First-principles data

PBEsol+DMFT predicts that the (110) facet of IrCoGe2 in Fm-3m, No. 225 (slab thickness = 6.3 Å) has a computed band gap of 0.0 eV.

PET-MAD-S 1.6 (machine-learned potential) gives a neutral Ag-site vacancy in BaLa3Ag4 in P4/mmm, No. 123 (relative to the pure elements, supercell of 32 atoms) a defect formation energy of 1.1 eV.

DFT-LDA gives the (11-20) facet of LiNbO3-type MgTiO3 in R3c, No. 161 (slab thickness = 7.6 Å) an electron affinity of 4.2 eV.

TM predicts that rutile-type IrO2 has a density of states within about 0.4 eV of the Fermi level of 0.477 states/eV per atom.

DFT (PBEsol) predicts that the (100) facet of MoAl in P4/nmm, No. 129 (slab thickness = 6.4 Å) has a surface energy of 2.8 J/m².

DFT-LDA gives YBi3O4Se2 in Amm2, No. 38 (remark: doubtful: it includes the strain energy of another functional's geometry) an energy of formation of -1.8 eV per atom.

MS-B86bl predicts that Zr replacing Mo in VMoO5 in P4/n, No. 85 (site fraction 1/4) has a density of states within about 0.4 eV of the Fermi level of 0.158 states/eV per atom, a spin polarisation near the Fermi level of 67.92 %, a net spin moment of the cell of 1.994 μB and a largest spin moment on one atom of 0.451 μB.

MACE-MPA-0 (machine-learned potential) gives LaSc3Al4O12 in Im-3m, No. 229 a volume of 10 Å³ per atom.

DFT (PBEsol) predicts that the (001) facet of Mo3Pt2N in P4132, No. 213 (slab thickness = 3.4 Å) has a computed band gap of 0.0 eV.

DFT-LDA gives a neutral Ti interstitial in HfTiO4 in Pnc2 (24-atom cell) (remark: doubtful) a net spin moment of the cell of 0.399 μB and a largest spin moment on one atom of 0.172 μB.

HISS gives the (001) facet of NaRuBi2O6 in P21/c, No. 14 (slab thickness = 16.0 Å) (remark: not the ground state) a net moment of 0.3 μB per atom.

DFT (r2SCAN) gives neutral antisite Cu on the Au sublattice (site 1 of 2) in Au3Cu5Sn8 in P-3m1, No. 164 (supercell of 48 atoms) a density of states within about 0.4 eV of the Fermi level of 0.328 states/eV per atom.

mBEEF predicts that the (100) surface of HfFeGe in I4/mmm (5.6 Å film) (remark: doubtful) has a work function of 4.4 eV.

DFT (r2SCAN) gives the (100) facet of YRh2Sn in I4/mmm, No. 139 (slab thickness = 11.1 Å) (remark: doubtful) a work function of 3.6 eV.

hybrid DFT (HSE06) predicts that a neutral Ru-site vacancy in Ta3WRu2 in P4/mmm, No. 123 (relative to the pure elements, supercell of 24 atoms) (remark: doubtful: it includes the strain energy of another functional's geometry) has a defect formation energy of 2.4 eV.

rMS-RPBEl gives the (100) facet of Ti2Te3 in C2/m, No. 12 (slab thickness = 18.0 Å) a density of states within about 0.2 eV of the Fermi level of 0.682 states/eV per atom.